- Bi2ZnO5 (Pbca, orthorhombic): AMSET (on r²SCAN's bands) mobility of electrons in the cell 68.4 cm²/(V s), mobility of holes in the cell 1.5 cm²/(V s)
- ordered Cd0.5Zn0.5Te (I-42d, tetragonal): AMSET (on r²SCAN's bands) mobility of electrons in the cell 673.6 cm²/(V s), mobility of holes in the cell 57.7 cm²/(V s)
- Ca2PbSnTe4 (R-3m, rhombohedral), light: sun, lifetime: 1, gap: HSE06, bands: semilocal: AMSET (on r²SCAN's bands) mobility of electrons in the cell 34.3 cm²/(V s), mobility of holes in the cell 54.7 cm²/(V s)
- Bi3SbS6 (P21/m): AMSET (on r²SCAN's bands) mobility of electrons in the cell 36.5 cm²/(V s), mobility of holes in the cell 5.9 cm²/(V s)
- w-boron nitride (P63mc, hexagonal): AMSET (on r²SCAN's bands) mobility of electrons in the cell 2523.3 cm²/(V s), mobility of holes in the cell 698.1 cm²/(V s)
- m-gallium(II) telluride: AMSET (on r²SCAN's bands) mobility of electrons in the cell 195.4 cm²/(V s), mobility of holes in the cell 71.9 cm²/(V s)
- beta-Ga2Se3 (Cc), light: 405, lifetime: 1, gap: G0W0, bands: semilocal: AMSET (on r²SCAN's bands) mobility of electrons in the cell 213.6 cm²/(V s), mobility of holes in the cell 27.0 cm²/(V s)
- Ge4SiS6 (Cc, monoclinic): AMSET (on r²SCAN's bands) mobility of electrons in the cell 10.8 cm²/(V s), mobility of holes in the cell 7.3 cm²/(V s)
- ordered Ga0.75Al0.25Se (P63mc, hexagonal): AMSET (on r²SCAN's bands) mobility of electrons in the cell 91.2 cm²/(V s), mobility of holes in the cell 77.4 cm²/(V s)
- RbLiHgS2 (I-4m2), light: 450, lifetime: 1, gap: G0W0, bands: semilocal: AMSET (on r²SCAN's bands) mobility of electrons in the cell 52.8 cm²/(V s), mobility of holes in the cell 6.6 cm²/(V s)
- Zn5Te4Se (P3m1): AMSET (on r²SCAN's bands) mobility of electrons in the cell 233.7 cm²/(V s), mobility of holes in the cell 118.1 cm²/(V s)
- Ge3Se2S (P3m1, trigonal), light: sun, lifetime: 1, gap: HSE06, bands: semilocal: AMSET (on r²SCAN's bands) mobility of electrons in the cell 187.9 cm²/(V s), mobility of holes in the cell 93.0 cm²/(V s)
- half-Heusler TiPdSn: AMSET (on r²SCAN's bands) mobility of electrons in the cell 109.2 cm²/(V s), mobility of holes in the cell 53.6 cm²/(V s)
- Ag3SbTe3 (R-3, rhombohedral): AMSET (on r²SCAN's bands) mobility of electrons in the cell 162.1 cm²/(V s), mobility of holes in the cell 67.7 cm²/(V s)
- liberite (lithium beryllium silicate): AMSET (on r²SCAN's bands) mobility of electrons in the cell 139.9 cm²/(V s), mobility of holes in the cell 8.0 cm²/(V s)
- MgHgTe2 (Pmn21): AMSET (on r²SCAN's bands) mobility of electrons in the cell 294.3 cm²/(V s), mobility of holes in the cell 29.8 cm²/(V s)
- silver aluminium telluride (I-42d, tetragonal), light: 520, lifetime: 1, gap: HSE06, bands: semilocal, shift: 0.34: AMSET (on r²SCAN's bands) (remark: with an input set by hand) mobility of electrons in the cell 608.6 cm²/(V s), mobility of holes in the cell 89.6 cm²/(V s)
- CuP4S3Br (P-1, triclinic): AMSET (on r²SCAN's bands) mobility of electrons in the cell 3.9 cm²/(V s), mobility of holes in the cell 9.3 cm²/(V s)
- ordered AgTe0.5S1.5 (Cc, monoclinic): AMSET (on r²SCAN's bands) mobility of electrons in the cell 34.3 cm²/(V s), mobility of holes in the cell 9.4 cm²/(V s)
- irarsite (IrAsS) (P213, cubic): AMSET (on r²SCAN's bands) mobility of electrons in the cell 190.2 cm²/(V s), mobility of holes in the cell 173.4 cm²/(V s)
- Sr2Sn (Pnma, orthorhombic), light: 638, lifetime: 1, gap: G0W0, bands: semilocal: AMSET (on r²SCAN's bands) mobility of electrons in the cell 144.2 cm²/(V s), mobility of holes in the cell 40.4 cm²/(V s)
- Ag3BiTe3 (R-3, rhombohedral): AMSET (on r²SCAN's bands) mobility of electrons in the cell 53.2 cm²/(V s), mobility of holes in the cell 31.6 cm²/(V s)
- SiTe (Cmc21), light: sun, lifetime: 1, gap: HSE06, bands: semilocal: AMSET (on r²SCAN's bands) mobility of electrons in the cell 237.3 cm²/(V s), mobility of holes in the cell 71.1 cm²/(V s)
- Ca3GaAs3 (Pnma): AMSET (on r²SCAN's bands) mobility of electrons in the cell 84.1 cm²/(V s), mobility of holes in the cell 71.0 cm²/(V s)